Ga7AlAs8 (F-43m), Nb on Al's site, an ordered alloy
functional: HSE06
remark: spin-orbit coupling matters here, and is left out; less sure for a partly filled d or f shell
charge-state transition level (+/0) referenced to the VBM: 0.32 eV
donor ionization energy (+/0): 1.17 eV

wet-etch step in which H₃PO₄ in water breaks the Sc-N bond of the ScN cluster model Sc(OH)F(H₂O)-NHSc(OH)₂(H₂O), 3 additional explicit water molecules, 1 M etchant, pathway in which the metal first binds the incoming group
functional: ωB97M-V/C-PCM//B3LYP-D4
remark: this method missed its lab check; the change with temperature is unreliable; the metal has fewer neighbors than in many solids, so may react far more easily than its film; the metal may hold too few waters; ωB97M-V's barriers on metals are below measured ones; forms with a further bridge, which can be much lower, were left out
log10 of the Eyring rate constant per bond (s⁻¹) at 80 °C and 1 M etchant: 4.6
log10 of the Eyring rate constant per bond (s⁻¹) at 160 °C and 1 M etchant: 6.1